Computed values

Formula & Space group & Case & Method & Mean density of states in a window of roughly ±0.2 eV centred on E_F [states/eV per atom] \\
\hline
trigonal SnSTe & No. 156 & atomically thin sheet, 2 layers & WC & 0.347 \\